Computed values

Calculations on a Cl atom (bonded to 3 Mo of the surface) of reacted ClF3 (split into Cl (on Mo) and 3 × F (on Mo)) on Mo(110) surface with a 1/2 ML (2×1) oxygen overlayer in threefold sites (coverage 0.89 × 10¹⁴ cm⁻²) with r²SCAN+rVV10 (remark: other products may be lower) yield a distance from Cl to the nearest surface Mo atom of 2.47 Å, a d_max(Cl–Mo_surf) of 2.69 Å and a height above the topmost non-hydrogen atom of the adsorbate-free surface of 0.9 Å.